When vacancy-mediated Co diffusion in osmium (Os) (P6₃/mmc) (Os-site substitutional–vacancy pair, vacancy also on the Os site) is calculated with r2SCAN meta-GGA (remark: not checked against measurements), the barrier to migration parallel to the (001) plane is 2.84 eV, the upper bound on the migration barrier for three-dimensional diffusion is 2.88 eV, the maximum saddle-point energy of the dopant-moving jumps, with the lowest dopant–vacancy pair as zero is 1.59 eV and the solute–vacancy binding energy (positive = attractive) is 0.13 eV.